Task: estimate the PBEsol result for the band of the antisymmetric Hf-O stretch of O bonded to two Hf and Mo (mixed with the skeletal bend at Mo bonded to Cl and five O; skeletal bend at Hf bonded to seven O; one mode per cell) at the reacting site after the step O-H* + MoO2Cl2 → O-MoO2Cl* + HCl on hydroxylated m-HfO2(001) with 7.6 bridging OH/nm² (slab model with a cell area of 1.1 nm²) (remark: not checked against measurements; the product may have lower forms; less sure, as it couples to atoms that were held).
Answer: IR intensity per cell with the field normal to the surface 53 km/mol

Q: What does optB88-vdW//rev-vdW-DF2 give for the reaction AlH(iPr-amd)* → Al(iPr-amd)* + H* on Al-terminated NiAl(100) (iPr-amd: N,N'-diisopropylacetamidinate) (remark: this method puts whole depositions too far uphill)?
A: The ΔrE for separately adsorbed species is 0.09 eV.